First-principles data

| Formula | System | Functional | Calculated smallest valence-to-conduction band gap at the same k-point [eV] |
|---|---|---|---|
| InTe | two-dimensional structure, two layers, parallel, Te over a hollow | PBEsol+D3 | 1.078 |
| WS2 | two-dimensional structure, two layers, parallel, S over W | HSE06@PBE | 2.383 |
| MoTe2 | sheet, two layers, turned 180°, Te over Mo | HSE06@PBE | 1.602 |
| GaS | two-dimensional structure, two layers, parallel, S over S | DFT-LDA | 2.256 |